| Compound | Space group | Theory | Remark | Formation energy per atom [eV atom⁻¹] |
|---|---|---|---|---|
| monoclinic ordered Ba0.5Sr0.5HfO3 | Pm, #6 | MACE-MPA-0 (machine-learned potential) | - | -3.38 |
| Ca3ZnAl3Ge2 | P-62m | BEEF-vdW | doubtful: it includes the strain energy of another functional's geometry | -0.43 |
| monoclinic chromium molybdenum boride CrMo3B4 | Cm, #8 | OFR2 | doubtful: it includes the strain energy of another functional's geometry | -0.46 |
| trigonal rubidium calcium vanadium chloride RbCaVCl6 | P312, #149 | PET-OMat-S (machine-learned potential) | - | -1.99 |